formula & system & functional & remark & isotropic hyperfine parameter a(⁶⁹Ga) [MHz] & axial hyperfine coupling constant b of ⁶⁹Ga (with A∥ = a + 2b) [MHz] \\
\hline
gallium(III) nitride & pair made of a Si atom occupying a Ga lattice site and a Mn atom occupying a Ga lattice site, charge +1, spin 2, about Cs symmetry, nucleus: Ga with 4 N at 1.94 to 1.95 Å, 3.2 Å from the atom with the most spin, mean of 2 alike & DD-PBE0 on HSE06 geometries & the isotropic part lacks core polarization & 17.1 & 1.32 \\